Q: What does r2SCAN+rVV10 give for nickel substituted on a Ti site at the CSL interface between C54-type TiSi2(001) and bilayer graphene (most stable site, one solute atom per 0.59 nm², matched at 1:4 surface cells, rotated by 0.1°, graphene strained by -2.8% and -3.4%, with a the shortest axis and c the longest) (remark: an idealized interface, with no sites tried inside the graphene)?
A: The minimum Ni-Si distance from the solute is 2.26 Å, the minimum Ni-Ti distance from the solute is 2.94 Å, the Bader charge of the nickel solute is -0.45 e and the V_Vor(Ni solute) is 14.7 Å³.